Simulation summary

DFT (r2SCAN) run on orthorhombic Mg3 N4 Tc1 (Pmn21, No. 31), (001) facet finished: surface energy = 1.2 J/m2
r2SCAN+rVV10 run on rhombohedral Bi3 La1 Te6 (R3m, No. 160) finished: net moment = 0.0 μB/atom
DFT (r2SCAN) run on orthorhombic Ga3 Y2 (Cmcm, No. 63) finished: energy of formation = -0.8 eV/atom
an optimally tuned hybrid (PBE-based) run on rhombohedral Ba4 Nb2 O12 W1 (R3m, No. 160) finished: tuned share of exact exchange at short range = 23.0 %, spread of the Wannier function that it's tuned on = 1.44 Å²
the Boltzmann equation for a metal (r2SCAN, scaled by Ziman's formula, with PBEsol's spin-orbit correction) run on CoPd2Te2 (Ibam) finished: phonon-limited resistivity at 77 K by Ziman's formula in r2SCAN, with any correction for spin-orbit coupling = 4.13 μΩ cm
DFT (r2SCAN) run on tetragonal Ru1 Sc1 Zn2 (I4/mmm, No. 139), (101) facet finished: surface energy = 1.9 J/m2
Boltzmann equation in r2SCAN+rVV10, with Mg's mass set to 112.4 run on zincblende magnesium selenide (F-43m, No. 216), temperature: 300, mass of: Mg, mass: 112.4 finished: share of the heat-carrying phonons' scattering that is by four-phonon collisions at 300 K by the Boltzmann equation in r2SCAN, with one element's mass changed = 13.0 %, free path beyond which half of the heat is carried at 300 K by the Boltzmann equation in r2SCAN, with one element's mass changed = 100.2 nm, lattice thermal conductivity along a at 300 K by the Boltzmann equation in r2SCAN, with one element's mass changed = 13.80 W/(m K), lattice thermal conductivity along b at 300 K by the Boltzmann equation in r2SCAN, with one element's mass changed = 13.80 W/(m K), lattice thermal conductivity along c at 300 K by the Boltzmann equation in r2SCAN, with one element's mass changed = 13.80 W/(m K)
hybrid DFT (HSE06) run on trigonal As2 Mn1 O6 (P-31m, No. 162) (remark: without scattering by spins) finished: lattice thermal conductivity along a at 300 K by the Boltzmann equation in HSE06 = 17.91 W/(m K), lattice thermal conductivity along b at 300 K by the Boltzmann equation in HSE06 = 17.91 W/(m K), lattice thermal conductivity along c at 300 K by the Boltzmann equation in HSE06 = 6.13 W/(m K), mean lattice thermal conductivity with one isotope of each element at 300 K by the Boltzmann equation in HSE06 = 14.01 W/(m K), lattice thermal conductivity in its best direction at 300 K by the Boltzmann equation in HSE06 = 17.91 W/(m K)
DFT (r2SCAN) run on orthorhombic lithium thioantimonate (Pmn21, No. 31) finished: volume = 22 Å³/atom
DFT (r2SCAN) run on KAu3Cd2 (Cmcm), (311) surface finished: surface energy = 0.6 J/m2
DFT (r2SCAN) run on monoclinic Li1 Na1 O4 Zn3 (Cm, No. 8), (001) facet (remark: may be polar) finished: surface energy = 0.8 J/m2
DFT (r2SCAN) run on trigonal Au2 In1 Mg3 (P-3m1, No. 164) finished: shear modulus = 23 GPa, Young's modulus = 62 GPa
r2SCAN, with independent particles run on CaNiZn (P-62m) finished: film's extinction coefficient k at 248 nm = 1.59, film's refractive index n at 248 nm = 1.09
r2SCAN+rVV10 run on monoclinic Sb2 Se2 Te1 (C2/m, No. 12) finished: energy of formation = -0.2 eV/atom
r2SCAN+rVV10 run on FeCo5Ga2 (P4/mmm) finished: energy of formation = -0.2 eV/atom
AMSET (on r2SCAN's bands) run on cubic Hg3 S4 Zn1 (P-43m, No. 215) finished: mobility of electrons in the photodiode = 635.8 cm²/(V s), mobility of holes in the photodiode = 9.9 cm²/(V s)
r2SCAN, with independent particles run on tetragonal Al4 Co5 Mn1 (P4/mmm, No. 123), gap: HSE06 finished: thickness for an optical density of 3 at 193 nm = 54 nm, film's refractive index n at 193 nm = 2.09, film's extinction coefficient k at 193 nm = 1.96
DFT (r2SCAN) run on orthorhombic Rb2 S4 Zn3 (Ibam, No. 72) finished: lattice thermal conductivity along a at 300 K by the Boltzmann equation in r2SCAN = 1.80 W/(m K), lattice thermal conductivity along b at 300 K by the Boltzmann equation in r2SCAN = 1.57 W/(m K), lattice thermal conductivity along c at 300 K by the Boltzmann equation in r2SCAN = 1.06 W/(m K), free path beyond which half of the heat is carried at 300 K by the Boltzmann equation in r2SCAN = 15.3 nm, mean lattice thermal conductivity with one isotope of each element at 300 K by the Boltzmann equation in r2SCAN = 1.49 W/(m K), share of the heat-carrying phonons' scattering that is by four-phonon collisions at 300 K by the Boltzmann equation in r2SCAN = 14.5 %
phonons alone in r2SCAN, at 300 K run on orthorhombic Al2 Ge2 Nb1 Ti1 (Amm2, No. 38), spin-orbit: if heavy finished: phonon-limited resistivity at 300 K in r2SCAN, with any correction for spin-orbit coupling = 30.08 μΩ cm, mean free path of electrons at 300 K in r2SCAN, with any correction for spin-orbit coupling = 7.5 nm
hybrid DFT (HSE06) run on monoclinic La1 Mg1 O6 Sb1 Sr1 (Pc, No. 7) finished: theoretical band gap = 5.5 eV
DFT (r2SCAN) run on Ti3Pd4 (I4/mmm), (114) surface finished: surface energy = 1.7 J/m2
r2SCAN, from the optical spectrum run on tetragonal Ag6 Mg3 Zn1 (P4mm, No. 99) finished: plasma energy of the free electrons = 7.71 eV
DFT (r2SCAN) run on tetragonal Ba3 O7 V2 (I4/mmm, No. 139) finished: theoretical band gap = 0.0 eV
DFT (r2SCAN) run on tetragonal Ag6 Fe2 Pb3 S12 Zn1 (I-4, No. 82), (001) facet finished: surface energy = 0.4 J/m2
DFT (r2SCAN) run on Hf2Zr2C3O (R-3m) finished: bulk modulus = 225 GPa
strained cells' stresses (r2SCAN+D4) run on orthorhombic As1 Au1 S1 (Pca21, No. 29) finished: longitudinal modulus, as AMSET was given it = 70 GPa
hybrid DFT (HSE06) run on ScTeBr (Pmmn) finished: theoretical least direct gap = 1.45 eV
DFT (r2SCAN) run on tetragonal Bi1 I2 La1 O2 (P4mm, No. 99) (remark: without LO-TO splitting) finished: top optical phonon = 456 cm-1
r2SCAN+rVV10 run on tetragonal Cd1 Sb2 (I4122, No. 98) finished: energy of formation = 0.0 eV/atom
DFT (r2SCAN) run on half-Heusler LiGaSi finished: lattice thermal conductivity in its best direction at 300 K by the Boltzmann equation in r2SCAN = 11.38 W/(m K)
DFT (r2SCAN) run on tetragonal Al4 Sc1 Ta2 (I4/mmm, No. 139) finished: density = 6.92 g/cm³, energy above competing phases = 25 meV/atom, cohesive energy = 5.29 eV/atom, states at Fermi level = 0.35 per eV per atom
DFT (r2SCAN) run on cubic Ca6 Hf1 S8 (Fm-3m, No. 225) finished: lattice thermal conductivity along a at 300 K by the Boltzmann equation in r2SCAN = 5.46 W/(m K), lattice thermal conductivity along b at 300 K by the Boltzmann equation in r2SCAN = 5.46 W/(m K), lattice thermal conductivity along c at 300 K by the Boltzmann equation in r2SCAN = 5.46 W/(m K), free path beyond which half of the heat is carried at 300 K by the Boltzmann equation in r2SCAN = 26.5 nm, mean lattice thermal conductivity with one isotope of each element at 300 K by the Boltzmann equation in r2SCAN = 5.56 W/(m K), share of the heat-carrying phonons' scattering that is by four-phonon collisions at 300 K by the Boltzmann equation in r2SCAN = 6.3 %